DFT results

orthorhombic LaAgPt2Tl2 (space group No. 66) by DFT-HSE06 => Debye temperature (elastic) 188.5 K